Simulation summary

## clean TiN (100) facet, H2 adsorbed on a full inhibitor layer of iodoethane (bound by EtI → C2H5* + I*; 1.7 per nm²), surface cell area 1.78 nm², p = 10 Pa
transition-state theory on optB88-vdW//r2SCAN+rVV10 results
remark: r2SCAN+rVV10 missed its lab check on layers' densities and losses
log10 of the fractional coverage of physisorbed or chemisorbed intact molecules in equilibrium with the gas at 250 °C, not counting reactions: -8.3

## pristine Ru(0001), bis(ethylcyclopentadienyl)ruthenium adsorbed on a full inhibitor layer of octylphosphonic acid (bound by OctPO3H2 → PC8H18O3* + ½ H2; 5.7 per nm²), less one molecule per cell,, surface cell area 1.57 nm², p = 10 Pa
transition-state theory on rev-vdW-DF2//r2SCAN+rVV10 results
remark: not checked against measurements; the reference layer relaxed to a lower form; with estimated vibrations
log10 of the fractional coverage of physisorbed or chemisorbed intact molecules in equilibrium with the gas at 250 °C, not counting reactions: -9.3